Q: What does r2SCAN give for hexagonal ruthenium in P63/mmc ([0001] tensile test at a constant confining pressure of 4 GPa, other stresses relaxed, stress and strain measured from the hydrostatically compressed state)?
A: The transverse strain perpendicular to the loading direction and to [2-1-10] at 1% tensile strain is -0.2 %, the transverse strain perpendicular to the loading direction and to [2-1-10] at 2.5% tensile strain is -0.6 %, the transverse strain perpendicular to the loading direction and to [2-1-10] at 5% tensile strain is -1.0 % and the transverse strain perpendicular to the loading direction and to [2-1-10] at 7.5% tensile strain is -1.4 %.

Task: estimate the r2SCAN result for cubic germanium in Fd-3m ([111] tensile test at a constant confining pressure of 8 GPa, other stresses relaxed, stress and strain measured from the hydrostatically compressed state).
Answer: transverse strain perpendicular to the loading direction and to [1-10] at 15% tensile strain -2.3 %, transverse strain perpendicular to the loading direction and to [1-10] at 17.5% tensile strain -2.9 %, transverse strain perpendicular to the loading direction and to [1-10] at 20% tensile strain -3.4 %, transverse strain perpendicular to the loading direction and to [1-10] at 22.5% tensile strain -3.9 % and transverse strain perpendicular to the loading direction and to [1-10] at 25% tensile strain -4.7 %

Task: estimate the r2SCAN result for trigonal silica in P3121 (α-quartz polymorph, unconfined uniaxial compression parallel to [0001]) (remark: past the first instability in r2SCAN).
Answer: transverse strain ε⊥ orthogonal to [2-1-10] and the load under an applied compressive strain of 24% 12.7 %

Task: estimate the r2SCAN result for cubic nickel monoaluminide in Pm-3m (compressed along the [110] axis, cell otherwise free to relax).
Answer: transverse strain ε⊥ orthogonal to [001] and the load under an applied compressive strain of 0.8% -0.1 %, transverse strain ε⊥ orthogonal to [001] and the load under an applied compressive strain of 2% -0.4 %, transverse strain ε⊥ orthogonal to [001] and the load under an applied compressive strain of 4% -0.9 %, transverse strain ε⊥ orthogonal to [001] and the load under an applied compressive strain of 6% -1.4 %, transverse strain ε⊥ orthogonal to [001] and the load under an applied compressive strain of 8% -2.0 % and transverse strain ε⊥ orthogonal to [001] and the load under an applied compressive strain of 10% -2.4 %

Task: estimate the r2SCAN result for cubic ruthenium aluminide in Pm-3m ([111] tensile test at a constant confining pressure of 8 GPa, other stresses relaxed, stress and strain measured from the hydrostatically compressed state) (remark: run without spin, though a magnetic state lies lower at the highest stress).
Answer: transverse strain perpendicular to the loading direction and to [1-10] at 1% tensile strain -0.3 %, transverse strain perpendicular to the loading direction and to [1-10] at 2.5% tensile strain -0.6 %, transverse strain perpendicular to the loading direction and to [1-10] at 5% tensile strain -1.3 %, transverse strain perpendicular to the loading direction and to [1-10] at 7.5% tensile strain -1.9 %, transverse strain perpendicular to the loading direction and to [1-10] at 10% tensile strain -2.5 % and transverse strain perpendicular to the loading direction and to [1-10] at 12.5% tensile strain -3.1 %

Task: estimate the r2SCAN result for Pt2Si in I4/mmm (in tension along [110], other stresses relaxed) (remark: past the peak, where the crystal may have given way).
Answer: transverse strain along [001] at 2.5% tensile strain -1.9 %

Task: estimate the r2SCAN result for a periodically ordered alloy containing 1 P_As per 8 As lattice sites in gallium arsenide in F-43m (charge-neutral Ga8As7P cell with F-43m symmetry, under [111] uniaxial tensile stress, remaining stresses zero).
Answer: transverse strain perpendicular to the loading direction and to [1-10] at 15% tensile strain -1.3 % and transverse strain perpendicular to the loading direction and to [1-10] at 17.5% tensile strain -1.3 %

Task: estimate the r2SCAN result for tetragonal indium in I4/mmm (body-centred tetragonal structure, in tension along [001], other stresses relaxed) (remark: in r2SCAN the structure is unstable, or nearly so, even before it's strained).
Answer: transverse strain along [100] at 45% tensile strain -7.1 %, transverse strain along [100] at 47.5% tensile strain -7.1 % and transverse strain along [100] at 50% tensile strain -7.2 %

Q: What does r2SCAN give for PtAl2 in Fm-3m (fluorite-type structure, in tension along [111], other stresses relaxed) (remark: past the first instability in r2SCAN)?
A: The transverse strain along [1-10] at 32.5% tensile strain is -8.8 %, the transverse strain along [1-10] at 35% tensile strain is -9.0 % and the transverse strain along [1-10] at 37.5% tensile strain is -9.1 %.

Q: What does r2SCAN give for cubic boron arsenide in F-43m (tensile axis ∥ [110], all other σij = 0)?
A: The transverse strain perpendicular to the loading direction and to [001] at 30% tensile strain is -0.2 %.

Task: estimate the r2SCAN result for hexagonal aluminum nitride in P63mc (wurtzite phase, under uniaxial tensile stress in the [10-11] direction).
Answer: transverse strain along [-12-10] at 1% tensile strain -0.2 %, transverse strain along [-12-10] at 2.5% tensile strain -0.5 %, transverse strain along [-12-10] at 5% tensile strain -0.9 %, transverse strain along [-12-10] at 7.5% tensile strain -1.2 %, transverse strain along [-12-10] at 10% tensile strain -1.5 % and transverse strain along [-12-10] at 12.5% tensile strain -1.6 %

Task: estimate the r2SCAN result for cubic indium phosphide in F-43m ([111] tensile test at a constant confining pressure of 4 GPa, other stresses relaxed, stress and strain measured from the hydrostatically compressed state).
Answer: transverse strain along [1-10] at 15% tensile strain -2.9 %

Q: What does r2SCAN give for hexagonal zinc oxide in P63mc (wurtzite phase, under uniaxial tensile stress in the [10-10] direction)?
A: The transverse strain perpendicular to the loading direction and to [-12-10] at 13.8% tensile strain is -6.9 %, the transverse strain perpendicular to the loading direction and to [-12-10] at 14.5% tensile strain is -8.0 % and the transverse strain perpendicular to the loading direction and to [-12-10] at 15% tensile strain is -9.4 %.

Task: estimate the r2SCAN result for a periodically ordered alloy containing 1 Mg_Si per 16 Si lattice sites in silicon in Fd-3m (charge-neutral Si15Mg cell with F-43m symmetry, under [111] uniaxial tensile stress, remaining stresses zero).
Answer: transverse strain perpendicular to the loading direction and to [1-10] at 15% tensile strain -3.0 %, transverse strain perpendicular to the loading direction and to [1-10] at 17.5% tensile strain -3.3 % and transverse strain perpendicular to the loading direction and to [1-10] at 20% tensile strain -3.4 %

Q: What does r2SCAN give for CoSi2 in Fm-3m (fluorite-type structure, in compression along [111], other stresses relaxed) (remark: past the first instability in r2SCAN)?
A: The transverse strain ε⊥ orthogonal to [1-10] and the load under an applied compressive strain of 8% is 2.3 %, the transverse strain ε⊥ orthogonal to [1-10] and the load under an applied compressive strain of 10% is 2.8 %, the transverse strain ε⊥ orthogonal to [1-10] and the load under an applied compressive strain of 12% is 3.5 %, the transverse strain ε⊥ orthogonal to [1-10] and the load under an applied compressive strain of 14% is 4.0 %, the transverse strain ε⊥ orthogonal to [1-10] and the load under an applied compressive strain of 16% is 4.6 % and the transverse strain ε⊥ orthogonal to [1-10] and the load under an applied compressive strain of 18% is 5.4 %.

Q: What does r2SCAN give for cubic titanium nitride in Fm-3m (tensile axis ∥ [110], all other σij = 0) (remark: past the first instability in r2SCAN)?
A: The transverse strain along [001] at 15% tensile strain is -2.8 %, the transverse strain along [001] at 17.5% tensile strain is -3.4 %, the transverse strain along [001] at 20% tensile strain is -3.8 %, the transverse strain along [001] at 22.5% tensile strain is -4.3 %, the transverse strain along [001] at 25% tensile strain is -4.8 % and the transverse strain along [001] at 27.5% tensile strain is -5.1 %.

Task: estimate the r2SCAN result for cubic carbon in Fd-3m (tensile axis ∥ [111], all other σij = 0).
Answer: transverse strain perpendicular to the loading direction and to [1-10] at 13.8% tensile strain -0.5 % and transverse strain perpendicular to the loading direction and to [1-10] at 15% tensile strain -0.7 %

Task: estimate the r2SCAN result for TiSi2 in Fddd (C54 structure, axes b < a < c, in compression along [010], other stresses relaxed).
Answer: transverse strain along [100] at 0.8% compressive strain 0.1 %, transverse strain along [100] at 2% compressive strain 0.1 %, transverse strain along [100] at 4% compressive strain 0.4 %, transverse strain along [100] at 6% compressive strain 0.7 %, transverse strain along [100] at 8% compressive strain 1.1 % and transverse strain along [100] at 10% compressive strain 1.6 %

Q: What does r2SCAN give for cubic copper in Fm-3m ([100] tensile test at a constant confining pressure of 8 GPa, other stresses relaxed, stress and strain measured from the hydrostatically compressed state)?
A: The transverse strain along [010] at 1% tensile strain is -0.4 %, the transverse strain along [010] at 2.5% tensile strain is -1.0 %, the transverse strain along [010] at 5% tensile strain is -1.9 % and the transverse strain along [010] at 7.5% tensile strain is -2.7 %.

Q: What does r2SCAN give for tetragonal tungsten disilicide in I4/mmm (C11b structure, uniaxial tension along [110], all other stress components relaxed) (remark: past the first instability in r2SCAN)?
A: The transverse strain along [001] at 12.5% tensile strain is -1.1 %, the transverse strain along [001] at 15% tensile strain is -1.2 %, the transverse strain along [001] at 17.5% tensile strain is -1.2 %, the transverse strain along [001] at 20% tensile strain is -1.3 %, the transverse strain along [001] at 22.5% tensile strain is -1.3 % and the transverse strain along [001] at 25% tensile strain is -1.3 %.

Q: What does r2SCAN give for cubic aluminum arsenide in F-43m (tensile axis ∥ [100], all other σij = 0)?
A: The transverse strain along [010] at 1% tensile strain is -0.3 %, the transverse strain along [010] at 2.5% tensile strain is -0.8 %, the transverse strain along [010] at 5% tensile strain is -1.5 %, the transverse strain along [010] at 7.5% tensile strain is -2.1 %, the transverse strain along [010] at 10% tensile strain is -2.7 % and the transverse strain along [010] at 12.5% tensile strain is -3.2 %.

Q: What does r2SCAN give for cubic aluminum in Fm-3m (relaxed [111] tensile loading at a fixed hydrostatic pressure of −2 GPa, stress and strain measured from equilibrium at that pressure)?
A: The transverse strain along [1-10] at 15% tensile strain is -2.5 %.

Task: estimate the PBEsol result for hexagonal cobalt in P63/mmc (compressed along the [0001] axis, cell otherwise free to relax).
Answer: transverse strain along [2-1-10] at 12% compressive strain 4.2 %, transverse strain along [2-1-10] at 14% compressive strain 5.4 %, transverse strain along [2-1-10] at 16% compressive strain 7.1 %, transverse strain along [2-1-10] at 17% compressive strain 8.1 % and transverse strain along [2-1-10] at 18% compressive strain 9.4 %

Q: What does r2SCAN give for TaN in P-6m2 (WC-type structure, in tension along [0001], other stresses relaxed)?
A: The transverse strain along [2-1-10] at 15% tensile strain is -1.6 %.